With r2SCAN meta-GGA, we obtain for NaBaRu2O8 [C2/m] a Ru–O nearest-neighbor distance of 1.74 Å, a Na–O nearest-neighbor distance of 2.31 Å and a Ba–O nearest-neighbor distance of 2.78 Å.
With r2SCAN meta-GGA, we obtain for SrCaPt2Zn [Imm2] a magnitude of CQ(Ca) of 2.41 MHz, a highest Ca NQR frequency of 0.463 MHz, a zinc electric field gradient (Vzz) of 9.50 ×10²¹ V/m², a Zn quadrupolar asymmetry parameter ηQ of 0.65, a magnitude of CQ(Zn) of 28.0 MHz and a highest Zn NQR frequency of 7.86 MHz.
With r2SCAN meta-GGA, we obtain for copper uranate [P21/c] a hole effective mass at 8° from the a* axis of 2.3 m₀, a hole effective mass along b of 4.3 m₀ and a hole mass 8° off the c-axis of 18 m₀.
Calculations on Hf3Zr3MnSb2 [P-62m] with r2SCAN meta-GGA yield a density of states at the Fermi energy including spin-orbit interaction of 0.45 per eV per atom.
Calculations on AgCu2AsTe4 [I-42m] with r2SCAN+rVV10 yield an E_f of -0.02 eV atom⁻¹.
With r2SCAN+U, we obtain for Sc2AlMoO6 [R3] an average molybdenum spin moment with its induced spin polarisation included of 3 μ_B.
Calculations on NiTi6N3 [P21/m] with r2SCAN meta-GGA yield a R(450 nm) of 48 %, a R(550 nm) of 51 %, a R(633 nm) of 52 % and a R(650 nm) of 52 %.
With HSE06 hybrid DFT, we obtain for KCoUTe3 [Cmcm] a calculated bandgap energy of 1.34 eV.
Calculations on FeGeSbO6 [P-31c] with r2SCAN+U yield a net spin moment of 0.00 Bohr magnetons per atom.
Calculations on K4AgCu3F12 [I4/mmm] with r2SCAN+U yield a maximum integrated spin magnetization within an atomic sphere of 0.89 μ_B.
Calculations on Mg8B5N10I [Imma] with r2SCAN meta-GGA yield an energy separation between the two highest valence bands of 0.00 eV.
Calculations on La2NiPuO8 [P-1] with HSE06 hybrid DFT yield a calculated smallest valence-to-conduction band separation at the same k-point of 2.35 eV.
With r2SCAN meta-GGA, we obtain for CsRb(ClO3)2 [C2/c] an E above hull of 115 meV per atom, a cohesive energy Ec of 2.90 eV atom⁻¹ and a density of 3.02 g/cm³.
Calculations on Ba2PdPt3In4 [P-4m2] with r2SCAN meta-GGA yield an E_f of -0.78 eV atom⁻¹.
Calculations on C16H13N3O5 [P21] with r2SCAN+rVV10 shifted to the HSE06 gap yield a direct absorption edge (α = 1 μm⁻¹) of 3.10 eV, a calculated absorption onset relative to the band gap of 0.03 eV, a direct absorption edge (α = 10 μm⁻¹) of 3.48 eV, a direct contribution to the absorption coefficient at 589 nm of 0.00 per μm and a theoretical maximum power conversion efficiency of a 0.5 μm thick solar cell from direct absorption of 3.3 %.
Calculations on Cs2GeVF6 [Fm-3m] with r2SCAN+U yield an E_f of -2.74 eV atom⁻¹.